Task: estimate the r2SCAN meta-GGA result for Hf2Ni2AlSb (I-42d).
Answer: k²_max (thickness-shear mode) 0.3 %, maximum e31,f 0.26 C m⁻² and maximum harvesting FOM (e31,f)²/(ε_0ε_r) 0.32 GPa

Q: What does r2SCAN meta-GGA give for ZnBeSe2 (P-4m2)?
A: The k²_max (thickness-shear mode) is 0.3 %, the maximum e31,f is 0.11 C m⁻² and the maximum harvesting FOM (e31,f)²/(ε_0ε_r) is 0.16 GPa.

Q: What does r2SCAN+rVV10 and r2SCAN give for C14H20Cl2N2Na2O7S2 (C2, no. 5)?
A: The k²_max (thickness-shear mode) is 1.1 %, the maximum e31,f is 0.09 C m⁻² and the maximum harvesting FOM (e31,f)²/(ε_0ε_r) is 0.24 GPa.

Task: estimate the r2SCAN meta-GGA result for Na4MgSi2Se6 (C2).
Answer: k²_max (thickness-shear mode) 0.3 %, maximum e31,f 0.07 C m⁻² and maximum harvesting FOM (e31,f)²/(ε_0ε_r) 0.06 GPa